According to CCSD(T)//ωB97X-D3(BJ), gaseous ZnF (name: zinc monofluoride) (remark: not checked against measurements) has an IP_vert of 9.45 eV, an adiabatic IE of 9.34 eV, a vertical electron affinity of 1.86 eV, an adiabatic EA of 1.95 eV and a VDE of the anion of 2.18 eV.

At the HSE06 ΔSCF on r²SCAN geometries level, a Zn atom (with a share of the trapped electrons; neighbours O at 1.98, 2.04 and 2.05 Å; nearest metal Ga at 2.38 Å; 3.55 Å from the defect) at interstitial H (charge -1; as a hydroxyl; nearest metals Zn at 2.4 Å, Ga at 2.5 Å, Zn at 2.5 Å, Zn at 2.5 Å and Ga at 3.0 Å) in gallium zinc oxide (amorphous, 1 Ga per 2 Zn) (remark: not checked against measurements; a learned potential made the glass; metals trap two of the electrons, and in HSE06 such forms are almost never as stable as charge +1; without the cell's charged background, about 0.2 eV higher per unit of positive charge) shows a Zn 2p chemical shift in binding energy, referenced to the average of all Zn sites in the defect-free film of -0.56 eV.

At the r²SCAN+rVV10 level, a free-standing (001) film of 8 cation layers cut from polar orthorhombic (Pca21) Hf0.5Zr0.5O2 (polar axis c, Hf and Zr in alternate planes, with 1 × (F⁻ added on the positive face and O replaced by F on the negative face) per 26 Å² cell) (remark: not checked against measurements) shows a layer-averaged cation Bader charge (cation layer 7, numbered from the positive face of the polarisation) of 2.67 e and a layer-averaged cation Bader charge (cation layer 8, numbered from the positive face of the polarisation) of 2.64 e.

At the TASK on r²SCAN geometries level, Te-doped Si3Ge (P-4m2, 1.5×10²¹ cm⁻³, 4.17% of Si sites substituted) (ordered alloy, periodic array of neutral dopants, site beside 2 Si and 2 Ge, at the undoped r2SCAN lattice, site symmetry mm2, no spin-orbit coupling) (remark: the same calculation in HSE06 missed its lab check; another form is close in energy, and other methods may prefer it) shows an optical mass m_opt of the unperturbed host bands filled to the same electron concentration of 0.455 m₀ and an unscreened plasma energy Ep for an equal density of conduction electrons in the frozen band structure of the undoped crystal of 3.02 eV.

According to CCSD(T)//ωB97X-D3(BJ), the dissociative attachment of a free electron to NbOF3 (gas phase, products NbOF2⁻ and F) (remark: not checked against measurements; some of this molecule's thresholds have a large triples correction) has a minimum energy thermochemically required for the reaction at 0 K of 4.57 eV.

At the DFT-LDA level, vacancy-compensated Gd-doped Pca2₁ Hf0.5Zr0.5O2, Gd on 6.25% of cation sites and vacancies on 1.56% of O sites (film orientation (111), -1% biaxial strain, single quasi-random Hf15Zr15Gd2O63 supercell, lowest unconstrained path located for switching 32 formula units) (remark: not checked against measurements) shows a switching barrier Eb of 35.8 meV per formula unit.

At the binary-encounter-Bethe (BEB) theory on Hartree-Fock orbitals with an ωB97M-V threshold level, gaseous SiF(NHMe) (name: fluoro(methylamido)silicon) (remark: not checked against measurements) shows a peak total electron-impact ionisation cross-section of 8.74 Å² and an incident electron energy at maximum ionization cross section of 78 eV.

At the PBE0-D3(BJ)/SMD//B3LYP-D4 with no outer waters level, the aqueous conversion of [Ti(SO3)(OH)2(H2O)2] (distorted octahedral, singlet, ligand bound by 2 O) to [Ti(SO3)(OH)2(H2O)3] (octahedral, singlet, ligand bound by 1 O) (balanced by liquid water; ligand, in any protonation state: sulfite) (remark: not checked against measurements) shows a ΔG° at 25 °C of 22.4 kJ/mol.

At the PBE0-D3(BJ)//ωB97X-D3(BJ) level, the gas-phase dissociative electron attachment e⁻ + SeO2(OH) → SeO(OH) + O⁻ (remark: not checked against measurements) shows a minimum energy thermochemically required for the reaction at 0 K of 1.16 eV.

According to r2SCAN meta-GGA, a Zn atom (bonded to 4 O; 3.17 Å from the defect) at an O vacancy holding one H (charge -1; as H on metal; the missing O was bonded to 1 In, 1 Ga and 1 Zn; nearest metals In at 1.5 Å, Ga at 1.7 Å, Zn at 1.9 Å, Zn at 3.4 Å and Zn at 3.4 Å) in low-density amorphous structure of InGaZnO4 at 5.24 grams per cubic centimetre (remark: not checked against measurements; a learned potential made the glass; metals trap two of the electrons, and in HSE06 such forms are almost never as stable as charge +1; without the cell's charged background, about 0.2 eV higher per unit of positive charge; with the core hole its sign may differ) has a Zn 1s binding energy shift in the initial-state approximation, relative to the Zn mean in the pristine film of 0.23 eV and an initial-state Zn 1s core-level shift (CLS) from the same atom's binding energy in the pristine structure of -0.01 eV.

At the r²SCAN+rVV10 level, wurtzite Al0.75Sc0.25N with La on 4.17% of the cation sites (stress-free, one quasi-random Al34Sc12La2N48 cell, single domain) (remark: this method missed its lab check) shows a d33 of 13.2 pm/V, a d31 of -5.2 pm/V, a d15 of -4.0 pm/V and an effective d33,f of a film clamped by its substrate, along c of 8.14 pm/V.

At the r2SCAN meta-GGA level, dissolved W in Ti5Si3 (space group P63/mcm) (rich limits set by the pure elements or spontaneous vacancies, ignoring other compounds) (remark: this method missed its lab check) shows a Ti-rich equilibrium activation enthalpy of diffusion via V_Ti, with its most stable site as the zero of energy of 6.01 eV and an activation energy for Ti-vacancy-mediated diffusion at equilibrium under Si-rich conditions, referenced to the most stable site of 4.71 eV.